DFT results

Compound & Symmetry & System & Functional & Remark & Result & experimental value \\
\hline
SnSi3 & R3m & -3% uniaxial strain along [0001] & RPBE & - & lowest zone-centre optic mode frequency (negative when imaginary) 75.79 cm^-1 & - \\
Ca$_4$PBiO & I4mm & -0.5% (100) biaxial strain & DFT-PBE & - & mean atomic volume 25 Å³/atom & - \\
W$_2$SSe$_3$ & P$\bar{6}$m2 & uniaxially strained by -3% along [11$\bar{2}$0], zero transverse strain & GFN1-xTB (tight binding) & - & energy difference ΔE with respect to the unstrained lattice 10.68 meV/atom; uniaxial stress (tension positive) -6.518 GPa & - \\
Sn$_4$GeC$_3$ & P$\bar{4}$3m & - & PET-OMAD-S (machine-learned potential) & - & hardness (Vickers, empirical estimate) 7.845 GPa; aggregate compressional wave velocity V$_P$ 5.103 km/s; v$_t$ (polycrystal) 2.833 km/s; elastic Debye temperature θ$_D$ 353.9 K & - \\
TiNbGa$_2$ & Pmmm & -2.25% (001) biaxial strain & DFT-PBEsol & doubtful & mean in-plane stress (negative in compression) -6.430 GPa & - \\
BaSrZrTiO$_6$ & Pmmm & - & CHGNet 0.3.0 (machine-learned potential) & - & mean atomic volume 14 Å³/atom & - \\
Cd$_3$SSe$_2$ & R3 & +1% (0001) biaxial strain & HSE06@PBE & - & theoretical band-gap energy 1.5 eV & - \\
MoSSe & P6$_3$mc & +2.25% (0001) biaxial strain & PET-MAD-S 1.6+D3(BJ) (machine-learned potential) & - & mean atomic volume 20 Å³/atom & - \\
MgZn$_2$O$_3$ & Imm2 & [001], [100] shear strain component = +3.6% & rigid-ion Morse (force field) & - & energy difference ΔE with respect to the unstrained lattice 3.090 meV/atom; τ 2.334 GPa & - \\
La$_2$YLuO$_6$ & P3m1 & pressure: 3 GPa & HSE06@PBE & - & theoretical smallest valence-to-conduction band gap at the same k-point 5.710 eV & - \\
GaAlBi$_2$ & P$\bar{4}$m2 & [100], [001] shear strain component = +1.5% & DFT-PBE & - & avg. NN distance r$_{NN}$ 2.785 angstrom; min. Al–1NN distance 2.783 angstrom; longest Al–neighbour distance in the first coordination sphere 2.796 angstrom & - \\
NiO & R-3m & +5.4% shear strain between [11-20] and [1-100] & SCAN & - & largest on-site spin moment 1.591 μ_B & unstrained NiO (rhombohedral, R-3m): ordered moment 2 μB (for Ni, neutron diffraction) \\
SiSn & Pmma & - & GFN1-xTB (tight binding) & - & modulus of rigidity (Hill average) 22.95 GPa; Hill-averaged Young's modulus 62.08 GPa; VRH Poisson's ratio 0.352; hardness (Vickers, empirical estimate) 3.466 GPa; aggregate compressional wave velocity V$_P$ 4.715 km/s; v$_t$ (polycrystal) 2.250 km/s & - \\
KSrHfBiO$_6$ & F$\bar{4}$3m & +2.25% (001) biaxial strain & DFT-PBEsol & - & mean atomic volume 15 Å³/atom & - \\
FeCoNi$_2$ & R$\bar{3}$m & -0.5% (0001) biaxial strain & AM05 & - & mean atomic volume 10 Å³/atom & - \\
tin carbide (SnC) & P6$_3$mc & - & DFT (LDA) & - & theoretical band-gap energy 0.8 eV & - \\